{"compound": "gallium(III) arsenide", "system": "fluorine substituting for arsenic, off-centre F configuration, q = +2, n_def = 1 × 10^20 cm^-3, phonon–electron scattering omitted", "method": "r2SCAN + T-matrix and Boltzmann transport", "remark": "this method missed its lab check on dopants that give free carriers; the defect's scattering is probably a little low", "lattice thermal conductivity at 300 K (free paths limited by boundaries to 20 nm) [W/(m K)]": 4.81, "lattice thermal conductivity at 300 K (free paths limited by boundaries to 100 nm) [W/(m K)]": 8.03, "lattice thermal conductivity at 300 K (free paths limited by boundaries to 1000 nm) [W/(m K)]": 12.1}
{"compound": "amorphous InGaZnO_x (In/Ga/Zn molar ratio 1/1/4)", "system": "O atom (bonded to 1 In and 3 Zn; 2.67 Å from the defect) at an O vacancy (charge +2; the missing O was bonded to 4 Zn; nearest metals Zn at 2.0 Å, Zn at 2.1 Å, Zn at 2.2 Å, Zn at 2.8 Å and Zn at 3.3 Å)", "method": "r2SCAN", "remark": "not checked against measurements; a learned potential made the glass; without the cell's charged background, about 0.2 eV higher per unit of positive charge; with the core hole its sign may differ", "initial-state O 1s binding-energy shift (relative to its element's mean in the defect-free film) [eV]": 0.03, "initial-state O 1s binding-energy shift (relative to the same atom without the defect) [eV]": 0.32}
{"compound": "clean Ru(0001)", "system": "N atom (bonded to 2 C and Al, and to Ru of the surface; one of 3 alike) of intact adsorbed Al(NMe2)3, adsorption density 0.99 nm⁻²", "method": "PBEsol ΔSCF on r2SCAN+rVV10 geometries", "remark": "not checked against measurements", "core-level N 1s binding-energy shift (relative to N bonded to 2 C and Al in gaseous Al(NMe2)3, after adding the adsorbate-free surface's work function) [eV]": 0.42}
{"compound": "B20 CoSi", "space_group": "P213", "system": "Ga on Si's site", "method": "r2SCAN", "remark": "not checked against measurements", "lowest principal value of the elastic dipole (positive if it expands the crystal) [eV]": 3.9, "middle principal value of the elastic dipole (positive if it expands the crystal) [eV]": 3.9, "highest principal value of the elastic dipole (positive if it expands the crystal) [eV]": 6.3}
{"compound": "OH-terminated amorphous SiO2 (4.1 OH nm⁻²)", "system": "SiH3(NSi2H6) adsorbed, 1.45 nm² periodic slab model", "method": "r2SCAN+rVV10", "remark": "one patch of a glass that a learned potential made; the slab has a lower form", "change in the cell's dipole moment on adsorption (positive if its positive end points outward) [e Å]": -0.03, "zero-point correction to the adsorption energy [eV]": 0.05, "harmonic entropy of adsorption (250 °C, 1 bar) [J/(mol K)]": -177}
{"compound": "boron substituting for silicon at the B20 CoSi(001)–O-terminated α-quartz SiO2(0001) coincidence interface", "system": "areal solute density 1/1.54 nm⁻², commensurate 8:7 surface cells, θ = 0°, ε(SiO2) = 2.9%, 1.8%", "method": "PBEsol", "remark": "not checked against measurements; an idealized interface, with no sites tried inside the SiO2; the partner has distorted; the host has moments that may be an artifact; the interface was relaxed in a higher electronic state", "segregation energy from a substitutional site in bulk CoSi (negative if bound) (most stable site) [eV]": -1.01}
{"compound": "gas-phase reaction Al(CH3CH(CH2)CH3)2Cp → Al(CH3CH(CH2)CH3)Cp + CH3CH(CH2)CH3", "method": "a collision-limit estimate on PBE0-D3(BJ) with Lindemann falloff", "remark": "not checked against measurements", "log10 of an upper bound on the rate constant in s⁻¹ (300 °C, in 100 Pa of N2)": -6.1}
{"compound": "the gas-phase dissociative electron attachment e⁻ + n-C4F9 → CF3CF2CF2CF⁻ + F", "system": "parent molecule: nonafluorobutyl radical", "method": "ωB97M-V//ωB97X-D3(BJ)", "remark": "not checked against measurements", "thermochemical threshold energy at 0 K [eV]": 2.61}
{"compound": "interstitial F in amorphous In-Zn oxide (In:Zn = 2:1)", "system": "at a site where it rests at charge -1 as a fluoride ion, with F bonded to In at 2.17 Å, In at 2.24 Å, Fermi level at the conduction band minimum, against ½F2", "method": "HISS", "remark": "a learned potential made the glass; not checked against measurements; one site in one model", "formation energy (charge -1) [eV]": -3.06}
{"compound": "trigonal tellurium", "space_group": "P3121", "system": "carbon in an interstitial position", "method": "HSE06", "remark": "an unsure finite-size correction; a lower state may be missing; spin-orbit coupling matters here, and is left out; a charge may not be stable; this method missed its lab check", "transition level above valence band (+2/+1) [eV]": 0.11, "transition level below conduction band (+2/+1) [eV]": 0.61, "transition level above valence band (+1/0) [eV]": 0.21, "transition level below conduction band (+1/0) [eV]": 0.51, "transition level above valence band (0/-1) [eV]": 0.31, "transition level below conduction band (0/-1) [eV]": 0.41}
{"compound": "splitting of surface-bound HF into adsorbed fluorine and hydrogen atoms on Ir(111)", "method": "rev-vdW-DF2", "F-H distance in the transition state (breaking bond) [Å]": 1.31, "magnitude of the transition state's imaginary frequency (rigid slab) [cm-1]": 984, "net Bader charge on the adsorbate in the transition state [e]": -0.29, "zero-point correction to the forward barrier [eV]": -0.12}
{"compound": "reaction Rh(C2H4)2(Cp)* → Rh(cyclo[CCHCHCHCH])(C2H4)2* + H* on Rh(211)", "method": "RPBE//rev-vdW-DF2", "remark": "the barrier may be far too high, as the path may not begin at the reactant's lowest pose; only an estimate, as no saddle converged", "activation barrier from the adsorbed reactant [eV]": 0.66, "energy of the transition state relative to the gas-phase reactant [eV]": 0.39}
{"compound": "ZrO2 in the polar orthorhombic Pca2_1 structure with La replacing 6.25% and Gd replacing 6.25% of the cations, charge-balanced by vacancies on 3.12% of the O sites", "system": "stress-free, Zr28La2Gd2O62 SQS supercell, one configuration", "method": "r2SCAN", "remark": "the polar phase is strongly distorted; linear only in small fields", "mean static permittivity (at fixed strain)": 29.2, "static permittivity along the long axis a (at fixed strain)": 23.0, "static permittivity along b (at fixed strain)": 28.9, "static permittivity along the polar axis c (at fixed strain)": 35.6}
{"compound": "an isolated pair of neutral Rh and I atoms", "system": "lowest electronic state found, head-on collision, by centre-of-mass energy", "method": "scalar-relativistic Hartree-Fock", "remark": "not checked against measurements", "distance of closest approach (at 1 eV) [Å]": 2.075, "distance of closest approach (at 3 eV) [Å]": 1.982, "distance of closest approach (at 10 eV) [Å]": 1.765, "distance of closest approach (at 30 eV) [Å]": 1.517, "distance of closest approach (at 100 eV) [Å]": 1.237, "distance of closest approach (at 300 eV) [Å]": 0.981}
{"compound": "Ta at the Σ3 (112)[1-10] symmetric tilt grain boundary (coherent twin) in bcc Mo", "system": "1.37 solute atoms per nm²", "method": "PBEsol", "remark": "the same calculation in r2SCAN missed its lab check; the solute's site lies off the boundary plane", "segregation energy from its most stable site in bulk Mo (negative if bound) (most stable site) [eV]": 0.04}
{"compound": "(La, Nb) co-doped monoclinic ZrO2 (P21/c) with 6.25% La and 6.25% Nb on the cation sites", "system": "Zr28La2Nb2O64 SQS supercell, one configuration, matched to the polar phase's (001) plane at -2% biaxial strain, own lowest-energy orientation", "method": "r2SCAN+rVV10", "density [g/cm³]": 5.987, "effective polar phonon frequency [cm-1]": 337}